First-principles data

PdBa₃O₄ (I4/mmm, #139) by WC -> enthalpy of formation -2.2 eV atom⁻¹
Al₂CuPd₂Y₃Mg (Amm2, #38) by PET-MAD-S 1.6 (machine-learned potential) -> enthalpy of formation -0.7 eV atom⁻¹
HgPbBaO₂Br₂ (Cm, #8) by r2SCAN+rVV10 -> enthalpy of formation -1.7 eV atom⁻¹
GaAl₃Mg₂S₄Se₄ (P1, #1) by PBEsol -> enthalpy of formation -1.0 eV atom⁻¹
SbAsTe₃ (Pnma, #62), atomically thin sheet, 1 layer by PET-OMAD-S+D3(BJ) (machine-learned potential) -> enthalpy of formation 0.2 eV atom⁻¹
AlCu₂Ba (P6₃/mmc, #194) by r²SCAN -> enthalpy of formation -0.2 eV atom⁻¹
MoOBr₃Cl (P1, #1) by LDA (remark: doubtful: it includes the strain energy of another functional's geometry) -> enthalpy of formation -1.3 eV atom⁻¹
Fe3Co2Pt4 (C2/m) by r²SCAN (remark: doubtful: it includes the strain energy of another functional's geometry) -> enthalpy of formation -0.2 eV atom⁻¹
CoFeCuGe₂ (Pmma, #51) by AM05 (remark: doubtful: it includes the strain energy of another functional's geometry) -> enthalpy of formation -0.2 eV atom⁻¹
Al₄GaIn₃Sb₃As₅ (Pm, #6) by MACE-MPA-0 (machine-learned potential) -> enthalpy of formation -0.3 eV atom⁻¹
Sn₆Ru₄Sc (I-42m, #121) by r²SCAN -> enthalpy of formation -0.3 eV atom⁻¹
BaRh6Si4 (P-6m2) by r²SCAN -> enthalpy of formation -0.8 eV atom⁻¹